First-principles data

* Na2ScCrSe4 [P2/m], FM configuration: B1WC computed E_gap 1.4 eV
* TaPd7 [I4/mmm]: DFT (LDA) N(E) within ~0.2 eV of EF 0.452 states/eV per atom
* Ti4MnCu3 [P4/mmm]: MS0 N(E) within ~0.2 eV of EF 0.673 states/eV per atom, spin polarization near the Fermi level -1.11 %, maximum local spin moment 0.800 Bohr magnetons
* CoFe3Ni4 [P4/mmm]: DFT-PBEsol computed E_gap 0.0 eV